DFT (r2SCAN) gives Ca13Pb2Ti15Tc2O48 (space group P1) a formation energy from the elements of -3.17 eV atom⁻¹.
DFT (r2SCAN) predicts that KZnF3 (space group P63/mmc) has a formation energy from the elements of -2.81 eV atom⁻¹.
DFT (r2SCAN) predicts that tetragonal TiAg6Al2 (space group I4/mmm) has a formation energy from the elements of -0.12 eV atom⁻¹.
DFT (r2SCAN) predicts that trigonal K3Fe2Co10As36 (space group P-3) has a formation energy from the elements of -0.30 eV atom⁻¹.
HSEsol predicts that orthorhombic Ga2S3 (space group Cmc21) has a formation energy from the elements of -0.79 eV atom⁻¹. Experimentally, Ga2S3 (Cc) has a formation enthalpy of -122.8 kcal/mol, or -1.065 eV/atom (298 K).
DFT (r2SCAN) gives tetragonal ordered Ba4AgAsSe1.5S0.5 (space group P-4m2) a formation energy from the elements of -1.57 eV atom⁻¹.
DFT (r2SCAN) gives fcc Fe (space group Fm-3m) a formation energy from the elements of 0.10 eV atom⁻¹.
SCAN gives trigonal Cu3O (space group P-31m) a formation energy from the elements of -0.27 eV atom⁻¹.
DFT (r2SCAN) predicts that orthorhombic LaNb3O9 (space group Pnma) has a formation energy from the elements of -3.14 eV atom⁻¹.
r2SCAN+rVV10 gives rhombohedral Li2GeI4 (space group R-3m) a formation energy from the elements of -0.88 eV atom⁻¹.
DFT (r2SCAN) predicts that B-Gd2O3 has a formation energy from the elements of -3.70 eV atom⁻¹. In experiments on it, the formation enthalpy is -1819.6 kJ/mol, or -3.7718 eV/atom (monoclinic, 298 K).
DFT (r2SCAN) predicts that 312 MAX phase Hf3SnC2 has a formation energy from the elements of -0.95 eV atom⁻¹.